LiNb6Cl19 (space group Pmma) by hybrid DFT (HSE06) -> computed band gap 1.68 eV
Y6RhS4 (space group Cmcm) by hybrid DFT (HSE06) -> computed band gap 0.00 eV
C10H14Cu2N4O8 (space group P-1) by hybrid DFT (HSE06) -> computed band gap 4.09 eV
Cs2LiAl3F12 (space group R-3m) by hybrid DFT (HSE06) -> computed band gap 9.62 eV
AuAlTe2 (space group P1) by hybrid DFT (HSE06) -> computed band gap 1.59 eV
AuSbAs2 (space group R3m) by DFT (r2SCAN) -> computed band gap 0.00 eV
SbS2 (space group P2_1) by r2SCAN+rVV10 -> computed band gap 1.27 eV
Ac2PaNpN6 (space group P21/c) by DFT (r2SCAN) -> computed band gap 0.47 eV
Eu2BN2Cl (space group R-3m) by hybrid DFT (HSE06) -> computed band gap 1.68 eV
Na2CaBiH (space group P4/mmm) by hybrid DFT (HSE06) -> computed band gap 0.88 eV
SrPd2F11 (space group I4/mcm) by hybrid DFT (HSE06) -> computed band gap 0.17 eV
InAlF6 (space group C2/m) by r2SCAN+rVV10 -> computed band gap 5.84 eV